Task: estimate the r2SCAN result for Li$_{7}$Zn$_{5}$Ge$_{3}$ (Fmm2).
Answer: redness a* less yellowness b* 25